Within DFT-r2SCAN, FeRuAl₄ (Cmmm) is found to have a density of states within about 0.4 eV of the Fermi energy of 0.242 states/eV per atom, a Voigt–Reuss–Hill shear modulus of 130.4 GPa, a Young's modulus E in the Hill approximation of 313.0 GPa, a max. Γ phonon freq. (computed cell) of 466.8 cm⁻¹, a mixing enthalpy with respect to I4/mmm RuAl₂ and I4/mmm FeAl₂ of 17.01 meV/atom and a Poisson's ratio (Hill) of 0.200.
Within MS0, Ba₂Ga₂AlSi (P-4m2) is found to have a density of states within about 0.4 eV of the Fermi energy of 0.330 states/eV per atom.
Within BEEF-vdW, bismuth oxytelluride (Bi₂O₂Te) (I4/mmm) is found to have a density of states within about 0.4 eV of the Fermi energy of 0.076 states/eV per atom and a max. Γ phonon freq. (computed cell) of 421.2 cm⁻¹.
Sc₂ZrN₂ (Immm) was studied in TPSS, where its density of states within about 0.4 eV of the Fermi energy equals 0.480 states/eV per atom.
La₄Ga₂Sn₃Ge₃ (C2) was studied in DFT (LDA), where its density of states within about 0.4 eV of the Fermi energy equals 0.497 states/eV per atom.
ZrV₅C₆ (P4/mmm) was studied in DFT-PBEsol, where its density of states within about 0.4 eV of the Fermi energy equals 0.559 states/eV per atom, its Voigt–Reuss–Hill shear modulus equals 196.4 GPa, its Young's modulus E in the Hill approximation equals 481.4 GPa, its elastic modulus C11 equals 540.1 GPa, its elastic modulus C12 equals 206.2 GPa and its elastic modulus C13 equals 126.2 GPa.
Within DFT-PBEsol, Cr₄Mg (P-1) is found to have a density of states within about 0.4 eV of the Fermi energy of 0.912 states/eV per atom.
TiNiSi₄ (C2/m) was studied in r2SCAN+rVV10, where its density of states within about 0.4 eV of the Fermi energy equals 0.331 states/eV per atom.